First-principles data

| Compound | Space group | Method | Bulk modulus B0 [GPa] |
|---|---|---|---|
| Sr2Ru2O7 | Fd-3m | DFT (r2SCAN) | 162 |
| Co2Sn13 | P-1 | DFT (r2SCAN) | 54 |
| SrNb3Cl3F6 | C2/m | DFT (r2SCAN) | 27 |
| CsNi3Ge2Si2 | R-3m | DFT (PBEsol) | 27 |